Relaxed structures from a DFT study of a Si vacancy near the interface of SiO2 on Si(111)

They can include metastable forms and reference structures, such as a clean host or a free molecule. Learned potentials proposed many of the starting structures, and made any amorphous part.

A periodic cell (H12O170Si363, charge +1, net moment 1 μB), relaxed in HSE06:
545
Lattice="11.5491 13.3358 0 -11.5491 13.3358 0 -0.2515 0.7446 30.4363" pbc="T T T"
Si -2.01 3.617 0.567
Si -3.966 13.544 0.649
Si -2.01 16.951 0.574
Si -0.111 0.277 0.7
Si 1.956 3.454 0.747
Si 0.028 6.896 0.712
Si 3.751 6.926 0.708
Si -5.957 10.331 0.707
Si -1.965 10.256 0.671
Si 1.843 10.279 0.736
Si 5.595 10.329 0.697
Si 7.599 13.538 0.66
Si -0.116 13.622 0.704
Si 0.017 20.234 0.742
Si 3.748 20.266 0.741
Si -1.973 23.59 0.687
Si 1.84 23.609 0.744
Si -3.926 6.85 0.85
Si -7.775 13.73 0.792
Si 3.766 13.73 0.797
Si 1.949 16.792 0.761
Si -5.881 16.93 0.837
Si 5.668 16.933 0.838
Si -3.941 20.184 0.832
Si -0.09 2.503 1.442
Si -3.965 9.169 1.352
Si 7.58 9.161 1.358
Si -9.703 12.52 1.447
Si -3.908 15.798 1.411
Si 7.643 15.798 1.406
Si 1.895 5.722 1.475
Si -1.934 5.803 1.486
Si -7.81 9.147 1.539
Si -0.062 9.131 1.49
Si 3.744 9.143 1.516
Si -5.888 12.522 1.521
Si -2.023 12.476 1.461
Si 1.84 12.523 1.451
Si 5.662 12.522 1.508
Si 9.535 12.472 1.477
Si -0.094 15.843 1.462
Si -1.95 19.139 1.486
Si 1.888 19.059 1.496
Si -0.068 22.469 1.507
Si -5.894 19.154 1.575
Si 5.66 19.155 1.579
Si -7.734 15.837 1.768
Si 3.814 15.839 1.769
Si -0.088 2.494 3.819
Si -1.972 5.805 3.84
Si 1.863 5.779 3.843
Si -0.085 9.14 3.842
Si -3.948 9.165 3.758
Si 7.603 9.154 3.762
Si -9.714 12.498 3.819
Si -2.02 12.486 3.824
Si 1.833 12.501 3.822
Si 9.535 12.481 3.832
Si -3.917 15.807 3.799
Si -0.092 15.832 3.838
Si 7.634 15.808 3.793
Si -1.98 19.138 3.844
Si -7.8 9.144 3.886
Si 3.763 9.147 3.865
Si -5.875 12.498 3.872
Si 5.676 12.498 3.861
Si 1.855 19.111 3.861
Si -5.877 19.16 3.909
Si 5.672 19.159 3.911
Si -0.089 22.473 3.857
Si -7.77 15.825 4.056
Si 3.778 15.826 4.057
Si -3.919 4.7 4.597
Si -0.067 4.698 4.643
Si -2.03 8.045 4.593
Si 1.84 8.016 4.615
Si -5.851 8.059 4.635
Si 5.701 8.057 4.641
Si -7.804 11.38 4.64
Si -3.941 11.372 4.614
Si -0.09 11.377 4.604
Si 3.748 11.381 4.632
Si 7.608 11.363 4.602
Si -2.008 14.707 4.626
Si 9.546 14.705 4.612
Si -3.923 18.035 4.605
Si 1.824 21.343 4.645
Si -2.029 21.373 4.609
Si -0.085 24.709 4.612
Si 3.768 4.725 4.727
Si -9.737 14.7 4.664
Si -5.818 14.703 4.685
Si 1.812 14.702 4.672
Si 5.732 14.703 4.677
Si -0.077 18.035 4.663
Si 3.766 18.06 4.733
Si -3.927 4.711 6.957
Si -0.081 4.709 6.991
Si -2.029 8.05 6.964
Si 1.839 8.031 6.971
Si -5.86 8.053 6.99
Si 5.697 8.052 7.001
Si -7.801 11.376 6.997
Si -3.937 11.38 6.982
Si -0.098 11.381 6.964
Si 3.752 11.38 6.993
Si 7.614 11.364 6.965
Si -9.735 14.698 7.017
Si -5.84 14.702 7.029
Si -2.017 14.713 6.991
Si 1.815 14.701 7.026
Si 5.712 14.701 7.019
Si 9.538 14.708 6.973
Si -3.928 18.045 6.967
Si -0.089 18.041 7.015
Si 1.811 21.35 7.008
Si -2.027 21.371 6.985
Si -0.094 24.71 6.97
Si 3.764 4.72 7.055
Si 3.761 18.054 7.06
Si -2.012 3.599 7.748
Si -0.096 6.942 7.748
Si 1.818 10.257 7.744
Si -0.109 0.248 7.788
Si 1.831 3.594 7.784
Si -3.943 6.931 7.771
Si 3.768 6.946 7.791
Si -5.863 10.274 7.768
Si -2.014 10.27 7.768
Si 5.688 10.276 7.772
Si -7.79 13.6 7.787
Si -3.924 13.597 7.807
Si -0.11 13.589 7.796
Si 3.764 13.603 7.787
Si 7.629 13.579 7.771
Si -5.84 16.936 7.772
Si -2.019 16.938 7.778
Si 1.83 16.929 7.802
Si 5.71 16.936 7.765
Si -3.939 20.259 7.795
Si -0.123 20.251 7.826
Si 3.759 20.282 7.791
Si -2.013 23.597 7.766
Si 1.818 23.584 7.755
Si -2.016 3.607 10.096
Si 1.828 3.601 10.127
Si -3.949 6.937 10.136
Si -0.094 6.95 10.103
Si 3.763 6.936 10.14
Si -5.862 10.27 10.12
Si -2.015 10.281 10.134
Si 1.806 10.256 10.096
Si 5.687 10.278 10.129
Si -7.794 13.601 10.15
Si 7.616 13.584 10.121
Si 11.434 13.585 10.145
Si -5.838 16.939 10.117
Si -2.027 16.947 10.135
Si 1.828 16.934 10.149
Si 5.713 16.938 10.107
Si 3.751 20.273 10.136
Si -2.011 23.605 10.132
Si 1.81 23.576 10.105
Si -3.939 13.613 10.169
Si -0.118 13.593 10.153
Si 3.76 13.608 10.152
Si -0.143 20.237 10.213
Si -3.95 20.259 10.168
Si -0.108 2.489 10.881
Si -2.006 5.833 10.881
Si 1.827 5.83 10.889
Si -7.798 9.166 10.882
Si -3.932 9.17 10.913
Si -0.107 9.154 10.942
Si 3.743 9.17 10.864
Si 7.617 9.166 10.914
Si -9.731 12.457 10.884
Si -5.862 12.482 10.921
Si 1.82 12.47 10.883
Si 5.692 12.493 10.931
Si -0.112 15.828 10.906
Si 7.631 15.808 10.884
Si -7.772 15.854 10.88
Si 3.785 15.858 10.893
Si -5.872 19.138 10.94
Si 5.669 19.148 10.915
Si 1.83 19.155 10.935
Si -0.108 22.475 10.946
Si -2.04 12.492 10.973
Si 9.512 12.481 10.96
Si -3.926 15.85 10.957
Si -2.085 19.119 11.051
Si -0.102 2.494 13.221
Si -2.001 5.839 13.228
Si 1.801 5.84 13.239
Si 3.725 9.179 13.198
Si -9.737 12.442 13.227
Si 1.807 12.46 13.226
Si 7.646 15.807 13.23
Si -7.757 15.882 13.22
Si 3.801 15.889 13.238
Si 3.746 22.498 13.221
Si -3.926 9.175 13.272
Si -0.125 9.153 13.319
Si -5.867 12.459 13.275
Si -2.071 12.511 13.344
Si 5.686 12.503 13.295
Si 9.489 12.496 13.332
Si -0.108 15.83 13.25
Si -3.935 15.865 13.329
Si -5.911 19.115 13.307
Si 5.653 19.139 13.272
Si 1.823 19.155 13.292
Si -3.93 22.52 13.273
Si -0.111 22.467 13.313
Si -2.165 19.07 13.475
Si -9.683 14.71 13.821
Si 1.871 14.721 13.843
Si -5.868 8.053 13.942
Si 5.663 8.056 13.882
Si 7.634 18.04 13.933
Si -0.093 4.709 14.023
Si 1.842 8.051 14.041
Si -7.801 11.364 14.036
Si 3.748 11.378 14.015
Si -5.854 14.704 13.964
Si 5.705 14.752 14.025
Si 3.68 4.757 14.124
Si -2.054 8.021 14.125
Si -0.14 11.394 14.069
Si 9.559 14.733 14.11
Si -2.007 14.75 14.138
Si -0.113 18.039 14.064
Si -2.056 21.343 14.101
Si 1.855 21.378 14.051
Si -0.139 24.707 14.066
Si -3.974 11.362 14.182
Si 7.573 11.371 14.176
Si 3.734 18.073 14.19
Si -4.175 17.972 14.451
Si -9.604 14.701 16.099
Si 1.938 14.698 16.123
Si -3.835 4.676 16.244
Si 5.611 8.1 16.186
Si -5.846 8.067 16.255
Si -5.752 14.828 16.276
Si 0.012 4.731 16.37
Si 1.867 8.059 16.396
Si -7.774 11.418 16.385
Si -0.178 11.382 16.424
Si 3.721 11.369 16.358
Si 5.726 14.764 16.369
Si 0.038 18.071 16.393
Si 1.92 21.424 16.4
Si -0.155 24.717 16.422
Si -2.077 7.965 16.517
Si -1.928 14.762 16.522
Si 9.617 14.764 16.499
Si -7.746 18.116 16.538
Si -1.949 21.319 16.465
Si -3.998 11.362 16.599
Si 7.551 11.357 16.592
Si 3.796 18.091 16.63
Si -5.562 17.179 16.711
Si 3.81 13.605 17.034
Si -7.69 13.692 17.009
Si 1.864 3.459 17.139
Si 1.761 10.293 17.095
Si -11.465 13.648 17.053
Si 0.09 13.639 17.072
Si -4.061 20.523 17.15
Si 1.803 23.665 17.11
Si -1.904 3.697 17.237
Si -4.096 6.806 17.153
Si -0.044 6.946 17.166
Si -3.92 13.677 17.178
Si 7.627 13.668 17.178
Si 1.863 16.792 17.176
Si 5.825 16.996 17.158
Si 0.037 20.28 17.198
Si 3.839 7.069 17.296
Si -5.973 10.182 17.272
Si -2.058 10.184 17.3
Si 5.558 10.211 17.268
Si -1.791 16.998 17.347
Si 3.876 20.411 17.307
Si -2.058 23.539 17.311
O -5.06 17.47 18.269
H 3.747 13.626 18.512
H -7.739 13.744 18.487
O -10.988 13.815 18.628
O 0.56 13.809 18.649
O -4.475 19.948 18.602
O 1.588 2.995 18.714
O -4.643 6.483 18.698
O 1.652 10.32 18.724
O 1.576 16.332 18.747
O 1.673 23.682 18.738
O -4.127 13.882 18.799
O 7.45 13.869 18.801
O 6.15 17.228 18.765
O -1.803 3.923 18.874
O 4.189 7.442 18.889
O -6.264 9.863 18.882
O 5.261 9.855 18.864
O -1.999 9.958 18.942
O 4.148 20.807 18.908
O -2.012 23.282 18.943
O -1.576 17.169 18.977
Si -4.826 18.569 19.447
Si 0.185 6.832 19.491
Si -10.316 14.975 19.537
Si 0.282 20.185 19.526
Si 1.218 14.975 19.562
Si 6.569 18.527 19.649
H 1.241 5.853 19.835
Si 4.559 8.735 19.838
H 1.369 19.233 19.842
Si -6.968 8.745 19.852
O -1.263 6.276 20.047
O 0.624 8.291 20.103
Si 1.628 9.569 20.145
O -3.55 11.688 20.075
O 8.03 11.7 20.102
O -1.144 19.586 20.088
O 0.672 21.654 20.126
Si -2.013 4.834 20.21
Si -3.51 13.293 20.158
Si 8.058 13.308 20.172
Si -1.89 18.148 20.241
Si 1.671 22.941 20.165
O -2.002 13.815 20.342
O -8.986 14.407 20.252
O 2.549 14.416 20.282
O -3.498 18.281 20.288
O -3.604 4.938 20.448
Si -2.63 10.394 20.365
O 9.559 13.846 20.36
Si -2.618 23.73 20.378
O 3.161 9.192 20.493
O -6.079 18.635 20.487
O 3.198 22.576 20.523
O 0.169 1.922 20.711
O 0.139 15.259 20.723
O 5.324 18.718 20.677
O -3.541 22.592 21.046
O -5.976 8.483 21.123
O 5.563 8.495 21.103
O -3.535 9.254 21.05
O 1.144 10.647 21.229
O 1.17 24.015 21.246
O -1.468 10.735 21.407
O -4.335 13.795 21.414
O 7.215 13.81 21.415
Si -0.894 14.236 21.432
Si 10.679 14.255 21.44
O -1.441 24.042 21.408
O -1.422 4.16 21.53
O -6.769 14.687 21.54
O 4.778 14.707 21.548
O -1.452 17.526 21.636
Si -8.365 14.766 21.692
Si 3.184 14.784 21.713
O -0.127 12.907 21.918
O -0.137 26.244 21.928
Si 6.735 9.151 22.043
Si -0.097 11.298 22.013
Si -0.085 24.637 22.027
Si -4.802 9.144 22.051
O -8.811 16.264 22.12
O 2.738 16.281 22.147
Si -6.269 18.791 22.119
Si 5.202 18.84 22.288
Si -5.516 14.171 22.404
Si 6.039 14.202 22.405
O 1.471 6.751 22.507
O 4.008 6.362 22.608
O -5.227 10.593 22.623
O 6.326 10.601 22.62
O -4.858 19.412 22.578
O 1.395 20.128 22.593
O -4.899 6.081 22.685
O -1.513 15.101 22.659
O 10.097 15.134 22.672
O -8.898 13.75 22.839
O 3.951 19.767 22.768
Si -1.078 3.373 22.881
H 0.686 7.141 22.89
O 2.664 13.762 22.861
Si -1.097 16.653 22.933
O -6.329 17.382 22.904
H 0.618 20.539 22.973
O 5.136 17.429 23.073
O 0.467 3.534 23.223
O -5.978 12.927 23.284
O 5.594 12.954 23.292
O 0.452 16.744 23.257
O -4.396 8.381 23.437
O -4.962 15.275 23.424
O 6.597 15.324 23.402
O -4.423 21.696 23.416
Si 2.025 3.387 23.506
Si 2.646 6.303 23.531
O 0.016 10.849 23.543
Si 2.015 16.708 23.538
Si 2.563 19.663 23.619
O 0.018 24.18 23.555
Si -5.506 11.531 23.902
Si 6.054 11.549 23.897
Si -4.499 20.173 23.949
O 2.573 4.782 24.041
Si -4.499 6.877 24.015
O -1.826 4.009 24.144
Si -5.554 16.603 24.089
O 2.467 18.13 24.082
Si 6 16.604 24.156
O -1.812 17.272 24.223
Si -9.28 14.022 24.398
Si 2.289 14.026 24.423
O -3.106 6.31 24.638
O -9.225 15.613 24.637
O -3.104 19.612 24.579
O -10.793 13.571 24.669
O 0.771 13.587 24.692
O 2.372 15.615 24.67
O -4.318 17.375 24.75
O -6.729 11.025 24.817
O 4.832 11.031 24.807
O 7.241 17.383 24.8
O 2.417 7.138 24.921
Si 0.735 10.568 24.95
O 2.312 10.876 24.934
O -4.219 11.732 24.875
O 7.342 11.743 24.87
H -1.67 13.083 24.894
H 9.861 13.096 24.896
O -5.721 19.898 24.998
O 2.367 20.473 25.014
Si 0.721 23.913 24.974
O 2.3 24.209 24.966
Si -2.89 4.747 25.076
Si -2.904 18.063 25.075
O 5.822 19.962 25.06
O 0.616 8.998 25.248
O -8.233 13.239 25.344
O -6.58 16.287 25.293
O 0.584 22.35 25.297
O 3.33 13.232 25.364
O 5.03 16.199 25.378
Si 3.557 11.645 25.586
Si -7.998 11.656 25.593
Si -0.419 13.042 25.647
Si -0.432 26.391 25.642
Si 1.513 7.908 26.031
O 0.027 11.523 26.043
Si 1.47 21.265 26.1
O 0.006 24.875 26.054
Si -4 11.959 26.467
Si 7.539 11.978 26.464
O -2.455 4.63 26.626
O -2.515 17.982 26.64
Si -5.79 19.593 26.597
Si 5.747 19.612 26.646
O 7.511 13.543 26.847
O 0.384 7.123 26.924
O -2.598 11.277 26.902
O 8.94 11.307 26.92
O -3.999 13.523 26.854
Si -6.469 16.604 26.878
Si 5.094 16.598 26.942
O -0.566 13.94 26.969
O 10.987 13.969 26.952
O -5.725 18.038 27.016
O 5.804 18.051 27.038
O 0.344 20.466 26.97
O 2.509 8.561 27.129
O -4.499 20.377 27.124
O 4.391 6.793 27.227
O -4.493 7.026 27.173
O 3.762 11.421 27.177
O -7.779 11.457 27.185
O 2.472 21.917 27.191
O -5.176 11.254 27.29
O 6.362 11.258 27.27
O 4.378 20.145 27.276
O -5.643 15.435 27.605
O -7.903 16.664 27.592
O 3.643 16.665 27.619
O 5.927 15.475 27.733
O -0.607 3.147 27.819
O -0.891 9.361 27.775
O -3.088 15.744 27.847
O 8.498 15.732 27.828
O -0.64 16.477 27.778
O -0.92 22.706 27.801
Si -2.121 3.697 27.907
Si -4.269 14.679 27.947
O -9.966 15.119 27.936
O 1.564 15.137 27.927
Si -2.148 17.037 27.907
Si -0.606 7.773 28.043
Si 3.782 8.064 27.993
O -6.664 9.234 28.037
O 4.904 9.214 28.021
Si -6.532 10.837 28.018
Si 5.019 10.82 28.006
Si 7.303 14.685 27.971
Si -0.031 14.999 28.046
Si 3.763 21.419 28.03
Si -0.013 1.659 28.054
O -2.046 7.039 28.056
Si -2.21 10.255 28.089
O -2.082 20.385 28.087
Si -0.644 21.121 28.082
Si -2.238 23.605 28.1
O -3.479 22.571 28.245
Si -3.54 7.611 28.296
O -3.446 9.22 28.26
Si -3.579 20.962 28.28
Si -8.841 15.981 28.705
Si 2.687 15.984 28.714
O -2.324 4.423 29.344
O -4.317 14.093 29.448
O -2.315 17.758 29.351
O -0.442 1.071 29.494
O 0.023 7.602 29.516
O 3.391 7.667 29.499
O -2.05 11.081 29.464
O -6.492 11.346 29.539
O 5.066 11.331 29.526
O 7.304 14.068 29.46
O -0.453 14.44 29.499
O -0.004 20.949 29.546
O 3.381 21.022 29.535
O -2.078 24.419 29.48
O 2.007 3.821 29.592
O -8.021 14.925 29.632
O 3.496 14.917 29.637
O 1.984 17.158 29.603
O -4.217 7.206 29.687
H 1.605 10.99 29.681
O -4.272 20.556 29.665
H 1.601 24.308 29.689
H -6.29 17.68 29.793
H 5.253 17.688 29.795
